Task: estimate the MACE-MPA-0 (machine-learned potential) result for the tin lead zinc selenide Sn₄PbZnSe₆ [C2/m, no. 12].
Answer: lowest zone-centre optic mode frequency (negative when imaginary) -71.85 1/cm

Q: What does MACE-MPA-0 (machine-learned potential) give for the Hf-Co-Al compound HfCo₄Al₅ [P4/mmm, no. 123]?
A: The lowest zone-centre optic mode frequency (negative when imaginary) is 77.37 1/cm.

Q: What does vdW-DF give for Li3WO3H3 [R3]?
A: The lowest zone-centre optic mode frequency (negative when imaginary) is 161.0 1/cm.

Task: estimate the BEEF-vdW result for the Hf-W-Pt compound Hf₂WPt [P4/mmm, no. 123].
Answer: lowest zone-centre optic mode frequency (negative when imaginary) 94.35 1/cm

Q: What does PBEsol give for the Mn-Au-Ni-Al compound MnAuNiAl [Pmmm, no. 47] (remark: not the ground state)?
A: The lowest zone-centre optic mode frequency (negative when imaginary) is 64.11 1/cm.

Task: estimate the MACE-MPA-0 (machine-learned potential) result for HfCu₂SSe₂ [C2/m, no. 12].
Answer: lowest zone-centre optic mode frequency (negative when imaginary) 43.94 1/cm

Q: What does PBEsol give for HgBiAsSe [R3m]?
A: The lowest zone-centre optic mode frequency (negative when imaginary) is 12.67 1/cm.

Q: What does PBEsol give for Ca₂Sr₂NaB₃N₆ [Fmmm, no. 69]?
A: The lowest zone-centre optic mode frequency (negative when imaginary) is 79.47 1/cm, the ε∞ (isotropic average) is 4.301 and the static refractive index n(0) averaged over directions is 2.074.